compound, space group, case, theory, result
CsV8MoSn6Sb5, Cmmm, -, r²SCAN+rVV10, average volume per atom 23 Å³/atom
α-PbO2-type germanium(IV) oxide, -, copper interstitial defect, "the study of a defect (r²SCAN, against HSE06's band edges)", "defect formation energy for a midgap Fermi level, minimized over the allowed atomic chemical potentials 3.04 eV; interstitial incorporation energy of copper from its elemental phase, with the Fermi level at the centre of the band gap 3.04 eV"
NaSiSe2, P-1, -, "derived from HSE06, and from the study of doping limits (r²SCAN+rVV10, against HSE06's band edges)", energy span from the hole-doping limit to the electron-doping limit 1.63 eV
Y3N2F2, R-3m, -, r²SCAN+rVV10, magnetic moment 0.0 μB/atom
Li2MgGa4Te8, P1, -, "the study of doping limits (r²SCAN, against HSE06's band edges)", p-type Fermi level limit above E_v 0.63 eV; n-type doping limit below the conduction band minimum 1.13 eV; lower of the n-type and p-type doping limits 0.63 eV
KCa2La2BiFe2TiO12, P-1, -, r2SCAN, energy relative to the most stable decomposition products 23 meV/atom
Sr11P6O2, C2, (0 0 1)-oriented surface, r2SCAN, surface energy γ 0.6 J m-2
KSn2Sb2, R-3m, -, rev-vdW-DF2, density 5.11 g/cm^3; energy relative to the most stable decomposition products 15 meV/atom; N(E_F) 0.53 per eV per atom
Ba32Ga12O, P1, -, r²SCAN+rVV10, largest atom-resolved magnetic moment 0.29 Bohr magnetons; saturation magnetization 0.01 T; magnitude of the spin polarization at the Fermi level 67 %; min(E_non-FM) − E_FM 9 meV per magnetic atom
NbMo4ReSi2, P-4m2, -, r2SCAN, E_f -0.3 eV atom⁻¹
NaSrP, P-62m, -, r2SCAN, magnetic moment 0.0 μB/atom
Lu6ThPdGe2Si10, Pm, -, r2SCAN, magnetic moment 0.0 μB/atom
CuGa2O3(OH), P21/c, -, r²SCAN+D4, average volume per atom 10 Å³/atom
cesium stannate, Cmcm, -, r2SCAN, density 5.60 g/cm^3; energy relative to the most stable decomposition products -51 meV/atom; cohesive energy E_c 3.94 eV atom⁻¹
tungsten sesquioxide, R-3c, -, r²SCAN+U, theoretical smallest direct gap 2.09 eV; theoretical band-gap energy (incl. SOC) 1.96 eV
WReAl2Ge2, P4mm, -, LDA, average volume per atom 14 Å³/atom
SnClF3, I41/a, -, r2SCAN, density 3.69 g/cm^3; cohesive energy E_c 3.66 eV atom⁻¹
ScHf2S6, P-3m1, -, r²SCAN+rVV10, bulk modulus K 38 GPa
Be3ScN3, P63/mmc, -, r2SCAN, average volume per atom 8 Å³/atom
Ta3W4C2, I4/mmm, -, r2SCAN, modulus of rigidity 149 GPa; elastic modulus (E) 383 GPa
LiGdHg16Be2Se20, P1, -, r²SCAN+rVV10, E_f -0.4 eV atom⁻¹
La2CeYTi2O10, Pm, -, PBEsol, average volume per atom 14 Å³/atom
TaCoSi, Pnma, -, PBEsol, modulus of rigidity 144 GPa; elastic modulus (E) 362 GPa
Fe5Co6Al, Immm, -, r2SCAN, modulus of rigidity 122 GPa; elastic modulus (E) 304 GPa